Computed values

| crystal | symmetry | method | elastic constant (C11) [GPa] | elastic constant (C12) [GPa] | elastic constant (C13) [GPa] | elastic constant (C22) [GPa] | elastic constant (C23) [GPa] | elastic constant (C33) [GPa] |
|---|---|---|---|---|---|---|---|---|
| Mg2O5S | C2/m | r2SCAN | 116 | 31.3 | 42.3 | 190 | 42.5 | 165 |